Task: estimate the BEEF-vdW on rev-vdW-DF2 geometries result for an ordered monolayer of the thiol C12H10S (R-SH → RS* + H*, R = biphenyl-4-yl, H* on a surface anion) on clean monoclinic HfO2(-111) (surface density 2.29 molecules per nm², 1 in each cell) (remark: this kind of calculation missed its lab check; such changes were mostly too negative).
Answer: change in work function on coating (the step in the vacuum level, with no band bending) -0.59 eV

Q: What does ωB97X-D3(BJ) give for the product complex of the gas-phase reaction Hf(CH3O)(MeCp)2(CH3) + C6H5OH → Hf(OC6H5)(MeCp)2(CH3) + CH3OH (singlet; second reactant: a molecular model of a phenolic hydroxyl; surface modeled: an oxidised carbon mask, or a resist)?
A: The entropy at 298 K and 1 bar relative to the separated reactants is -185.0 J/(mol K) and the total Hirshfeld charge on the first reactant's atoms is 0.10 e.